We ran r2SCAN on AlNi12Ti3 (P4/mmm) and found that its resistivity times mean free path along worst axis is 40.6 ×10⁻¹⁶ Ω m² and its spin polarisation of current is 4 %.
We ran r²SCAN+rVV10 on InBiS2 (R-3m) and found that its resistivity times mean free path along worst axis is 970 ×10⁻¹⁶ Ω m².
When CaAg4ZnIn2 (R-3m) is calculated with r2SCAN, the resistivity times mean free path along worst axis is 15.6 ×10⁻¹⁶ Ω m².
When InTiZr2N (P4/mmm) is calculated with r2SCAN, the resistivity times mean free path along worst axis is 46.0 ×10⁻¹⁶ Ω m².
When Ga2Pd9Cr (P4/mmm) is calculated with r2SCAN, the resistivity times mean free path along worst axis is 19.2 ×10⁻¹⁶ Ω m².
We ran r2SCAN on LaGa2Al2 (P4/nmm) and found that its resistivity times mean free path along worst axis is 19.2 ×10⁻¹⁶ Ω m².
We ran r2SCAN on Ga2Zn2MgLa (P-3m1) and found that its resistivity times mean free path along worst axis is 17.4 ×10⁻¹⁶ Ω m².
We ran r²SCAN+rVV10 on AlIn2Se4 (I-42m) and found that its resistivity times mean free path along worst axis is 52.2 ×10⁻¹⁶ Ω m².
We ran r2SCAN on Hf6CuZn5 (Immm) and found that its resistivity times mean free path along worst axis is 21.9 ×10⁻¹⁶ Ω m².
We ran r2SCAN on Ca2Ni2Ge2N (C2/m) and found that its resistivity times mean free path along worst axis is 38.2 ×10⁻¹⁶ Ω m².
When Al4IrRhSc2 (Amm2) is calculated with r2SCAN, the resistivity times mean free path along worst axis is 14.1 ×10⁻¹⁶ Ω m².
We ran r²SCAN+rVV10 on Pd3K3As2 (R-3m) and found that its resistivity times mean free path along worst axis is 40.8 ×10⁻¹⁶ Ω m².
When GaPt9Nb2 (P4/mmm) is calculated with r2SCAN, the resistivity times mean free path along worst axis is 44.7 ×10⁻¹⁶ Ω m².
When In5PtPdSr (Imm2) is calculated with r2SCAN, the resistivity times mean free path along worst axis is 25.9 ×10⁻¹⁶ Ω m².
When AlZnAuPd (P4mm) is calculated with r2SCAN, the resistivity times mean free path along worst axis is 8.98 ×10⁻¹⁶ Ω m².
When AuRhNi14 (Amm2) is calculated with r2SCAN, the resistivity times mean free path along worst axis is 11.9 ×10⁻¹⁶ Ω m² and the spin polarisation of current is 49 %.
We ran r2SCAN on Ca2IrPd3Ga4 (P-4m2) and found that its resistivity times mean free path along worst axis is 21.3 ×10⁻¹⁶ Ω m².
We ran r²SCAN+rVV10 on CrRb2Se3 (Cmcm) and found that its resistivity times mean free path along worst axis is 187 ×10⁻¹⁶ Ω m² and its spin polarisation of current is 100 %.
We ran r2SCAN on AlFeLa2 (Cm) and found that its resistivity times mean free path along worst axis is 50.7 ×10⁻¹⁶ Ω m² and its spin polarisation of current is 27 %.
We ran r2SCAN on Y2GeS (I4_1/amd) and found that its resistivity times mean free path along worst axis is 71.9 ×10⁻¹⁶ Ω m².
When Ho2Re3Si5 (P4/mnc) is calculated with r2SCAN, the resistivity times mean free path along worst axis is 75.5 ×10⁻¹⁶ Ω m².
We ran r2SCAN on Pd4La3 (Cmcm) and found that its resistivity times mean free path along worst axis is 27.5 ×10⁻¹⁶ Ω m².
We ran r2SCAN on Zn3Pd12Nb (P4/mmm) and found that its resistivity times mean free path along worst axis is 23.8 ×10⁻¹⁶ Ω m².
When Al2Ni8P (Immm) is calculated with r2SCAN, the resistivity times mean free path along worst axis is 21.5 ×10⁻¹⁶ Ω m².
We ran r2SCAN on Zn2AuMg3 (Cmmm) and found that its resistivity times mean free path along worst axis is 10.1 ×10⁻¹⁶ Ω m².
We ran r2SCAN on MgPd5Pt2 (Pbam) and found that its resistivity times mean free path along worst axis is 11.0 ×10⁻¹⁶ Ω m².
We ran r2SCAN on GaZn7La2 (P-4m2) and found that its resistivity times mean free path along worst axis is 21.0 ×10⁻¹⁶ Ω m².
When IrNb6Ti12 (R-3) is calculated with r2SCAN, the resistivity times mean free path along worst axis is 38.2 ×10⁻¹⁶ Ω m².
When Rh2Nb6Ti (C2/m) is calculated with r2SCAN, the resistivity times mean free path along worst axis is 16.0 ×10⁻¹⁶ Ω m².
When Al4Zr9O3 (P6_3/mmc) is calculated with r2SCAN, the resistivity times mean free path along worst axis is 37.4 ×10⁻¹⁶ Ω m².
When BiPt12Mg3 (P4/mmm) is calculated with r2SCAN, the resistivity times mean free path along worst axis is 21.4 ×10⁻¹⁶ Ω m².
When Ni5ZrSi2 (Immm) is calculated with r2SCAN, the resistivity times mean free path along worst axis is 23.6 ×10⁻¹⁶ Ω m².